DFT results

crystal & case & functional & remark & change in defect formation energy at -1.5% volumetric strain under hydrostatic deformation, charge state -2, Fermi level at the VBM [meV] & change in defect formation energy at +1.5% volumetric strain under hydrostatic deformation, charge state -2, Fermi level at the VBM [meV] & ΔE_form (-2% biaxial strain, (001) plane, q = -2, E_F at VBM) [meV] & ΔE_form (+2% biaxial strain, (001) plane, q = -2, E_F at VBM) [meV] & change in defect formation energy at -1% strain under uniaxial stress along [100], charge state -2, Fermi level at the VBM [meV] & change in defect formation energy at +1% strain under uniaxial stress along [100], charge state -2, Fermi level at the VBM [meV] \\
\hline
ferroelectric orthorhombic hafnium(IV) oxide & (Al_Hf–La_Hf) defect complex, lowest-energy configuration for each charge state & HSE & not checked against measurements & 207 & -211 & 225 & -375 & 4 & -15 \\